Simulation summary

Task: estimate the r2SCAN result for NiCu₃Al₄ (space group P4/mmm).
Answer: stiffness matrix element C11 173 GPa, stiffness matrix element C12 137 GPa, stiffness matrix element C13 136 GPa, stiffness matrix element C33 165 GPa, stiffness matrix element C44 111 GPa and stiffness matrix element C66 104 GPa

Q: What does r2SCAN give for Ba₃MoO₆ (space group R-3)?
A: The stiffness matrix element C11 is 127 GPa, the stiffness matrix element C12 is 65.0 GPa, the stiffness matrix element C13 is 70.5 GPa, the stiffness matrix element C33 is 113 GPa, the stiffness matrix element C44 is 16.5 GPa and the stiffness matrix element C14 is -1.8 GPa.

Task: estimate the r2SCAN result for Au₂AsP₂ (space group C2/m).
Answer: stiffness matrix element C44 54.6 GPa, stiffness matrix element C55 34.0 GPa, stiffness matrix element C66 17.4 GPa, stiffness matrix element C15 -28.2 GPa, stiffness matrix element C25 -1.7 GPa and stiffness matrix element C35 -4.3 GPa

Q: What does r2SCAN+rVV10 give for lead(II) hexanoate (C₁₂H₂₂O₄Pb) (space group P-1)?
A: The stiffness matrix element C11 is 16.3 GPa, the stiffness matrix element C12 is 9.7 GPa, the stiffness matrix element C13 is 8.4 GPa, the stiffness matrix element C22 is 26.6 GPa, the stiffness matrix element C23 is 5.9 GPa and the stiffness matrix element C33 is 41.5 GPa.